## WZr2SnSe8 [Pm], at 4 GPa
rev-vdW-DF2 results
average volume per atom: 22.8 A^3/atom

## CaZnSi2O6 clinopyroxene, +1.5% shear deformation between [100] and [010]
PBEsol results
hole effective mass m_h* harmonically averaged over directions: 2.448 m₀
ΔE vs. the undeformed cell: 0.403 meV atom⁻¹
shearing stress: 0.773 GPa

## CsPbBrCl2 [P4/mmm], +2.25% uniaxial strain along [001]
PBEsol results
hole effective mass m_h* harmonically averaged over directions: 0.173 m₀
ΔE vs. the undeformed cell: 2.676 meV atom⁻¹
uniaxial stress σ (positive in tension): 1.040 GPa

## ordered Hf0.25Ti0.75O2 [C2/m], +2.4% shear deformation between [001] and [010]
GFN1-xTB (tight binding) results
remark: doubtful
m_e*: 1.31 m₀

## Y2AuAlTe5 [P3m1], (10-10) in-plane biaxial strain of +0.8%
rev-vdW-DF2 results
average volume per atom: 30.0 A^3/atom

## TaSiC2 [R3m]
PBEsol results
average volume per atom: 12.2 A^3/atom

## ordered Ta0.25Nb0.75N [P-6m2], uniaxial strain ε = +0.75% along [0001]
PBEsol results
average volume per atom: 10.7 A^3/atom

## BiSBr, freestanding sheet, biaxially strained in plane by -0.75%
PET-OMat-S (machine-learned potential) results
ΔE vs. the undeformed cell: 0.818 meV atom⁻¹
avg. in-plane σ_2D (tension > 0): -0.460 N/m